First-principles data

Within r2SCAN, Ag2In2Sn in P4/mbm (remark: doubtful) is found to have an electronic density of states near the Fermi level (within about 0.2 eV) of 0.437 states/eV per atom.

Within r2SCAN, Heusler Co2MnGa(110) in Fm-3m (6.0 Å film) is found to have an electronic density of states near the Fermi level (within about 0.2 eV) of 0.889 states/eV per atom, a spin polarization around the Fermi energy of -24.05 % and a largest local spin magnetic moment μ_spin of 3.573 μB.

The (110) surface of Ba3Mg2 in P4/mmm (9.1 Å film) was studied in MS-PBEl, where its electronic density of states near the Fermi level (within about 0.2 eV) equals 1.282 states/eV per atom.

Within PBEsol, PtPd2Au in R-3m is found to have an electronic density of states near the Fermi level (within about 0.2 eV) of 1.499 states/eV per atom and a mean Fermi speed of 3.077 10⁵ m/s.

A (110) slab of Sc2PtPd (about 9 Å thick, with Ni for the outermost Pd) was studied in mBEEF, where its electronic density of states near the Fermi level (within about 0.2 eV) equals 0.557 states/eV per atom.

Ti4Nb2Mo(001) in P-1 (6.0 Å film) was studied in HSE06, where its electronic density of states near the Fermi level (within about 0.2 eV) equals 0.716 states/eV per atom.

Pd7GaAs2(100) in I4/mmm (7.9 Å film) was studied in WC, where its electronic density of states near the Fermi level (within about 0.2 eV) equals 0.421 states/eV per atom.

The (110) surface of NiB in I41/amd (6.2 Å film) was studied in LDA, where its electronic density of states near the Fermi level (within about 0.2 eV) equals 0.461 states/eV per atom.

Within LDA, Ta5Rh4Pt in P4/mmm is found to have an electronic density of states near the Fermi level (within about 0.2 eV) of 0.728 states/eV per atom.

Within r2SCAN, the (010) surface of AlSb in Cm (9.6 Å film) is found to have an electronic density of states near the Fermi level (within about 0.2 eV) of 0.186 states/eV per atom.

VPt3(0001) in P63/mmc (8.9 Å film) was studied in AM05, where its electronic density of states near the Fermi level (within about 0.2 eV) equals 0.816 states/eV per atom, its spin polarization around the Fermi energy equals 42.32 % and its largest local spin magnetic moment μ_spin equals 1.366 μB.

HfCo4As2(100) in P42/mnm (10.4 Å film) was studied in PBEsol, where its electronic density of states near the Fermi level (within about 0.2 eV) equals 1.119 states/eV per atom, its spin polarization around the Fermi energy equals -32.53 % and its largest local spin magnetic moment μ_spin equals 1.714 μB.